crystal & space group & theory & V/N [Å³ per atom] \\
\hline
β-InSe & P63/mmc & PET-OMat-S+D3(BJ) (machine-learned potential) & 29.5 \\
monoclinic ordered ZnSe$_{0.5}$S$_{0.25}$Te$_{0.25}$ & Pm & PBEsol & 22.9 \\